{"formula": "(101) surface of α-cristobalite SiO2 with 4.9 Q³ silanols/nm²", "case": "band of the rock of NH2 bonded to N and Ru (mixed with the twist of NH2 bonded to N and Ru; one mode per cell) at the reacting site after the step O-Ru(EtCp)* + N2H4 → O-Ru(NHNH2)* + EtCpH (earlier: Ru(EtCp)(dmpd) binds at O-H and loses dmpd as Hdmpd; dmpd = 2,4-dimethylpentadienyl), 1.6 nm² supercell", "xc": "rev-vdW-DF2", "remark": "such values missed their lab check in r2SCAN+rVV10; the product may have lower forms; less sure, as it couples to atoms that were held", "harmonic wavenumber [cm-1]": 640}